First-principles data

[HSE06 ΔSCF on r2SCAN geometries] amorphous InGaZnO4, Ga atom (neighbours O at 1.86, 1.88, 1.89, 2.09 and 2.11 Å; nearest metal Zn at 2.96 Å), defect-free, quenched sample 1 (remark: not checked against measurements; a learned potential made the glass): Ga 2p XPS binding energy shift vs. the mean over Ga atoms in the defect-free film = -0.02 eV
[DFT-PBEsol] α-cristobalite SiO2(101) surface with 4.9 single silanol groups per nm², band of the O-H stretch of OH bonded to Hf (the highest in wavenumber of 3 such; one mode per cell) at the reacting site before the step Hf-O-H* + HfCl4 → Hf-O-HfCl3* + HCl (earlier: HfCl4 binds at O-H and loses Cl as HCl, then H2O replaces the grafted group's Cl with OH, releasing HCl (three times)), 1.6 nm² surface cell (remark: not checked against measurements; rough, from few k-points): absolute IR intensity A per cell (E ∥ surface, both directions summed) = 78 km/mol